Computed values

Task: estimate the PBEsol ΔSCF on r2SCAN+rVV10 geometries result for a surface Mo atom (bonded to 10 Mo, and to Br of the adsorbate; level with the adsorbate-free surface's top heavy atom; one of 3 alike) beside reacted HBr (split into Br (on Mo) and H (on Mo)) on adsorbate-free Mo (110) facet (adsorbate coverage of 0.89 per nm²) (remark: other products may be lower).
Answer: core-level Mo 3d5/2 binding energy (from the Fermi level, calibrated to one measured line) 227.71 eV and core-level Mo 3d5/2 binding-energy shift (relative to the substrate's own line) -0.18 eV

Q: What does r2SCAN ΔSCF on r2SCAN+rVV10 geometries give for a Mo atom (in HMoO3; bonded to 3 O, and to 2 O of the surface) of the adsorbed product of the step O-MoO2Cl* + H2O → O-MoO2(OH)* + HCl (earlier: MoO2Cl2 binds at O-H and loses Cl as HCl) on hydroxyl-covered monoclinic HfO2(-111) with OH densities of 2.3 nm⁻² (terminal) and 2.3 nm⁻² (bridging) (adsorbate coverage of 0.76 per nm²) (remark: its lab check passed, but had no case like this; its calibration, in a metal, may not carry over; the product may have lower forms; less sure, as electrons probably drifted into a level that the hole pulls down; functionals disagree widely; less sure for a transition metal in a compound)?
A: The core-level Mo 3d5/2 binding energy (from the vacuum level of the adsorbate-free surface, calibrated to one measured line) is 237.93 eV.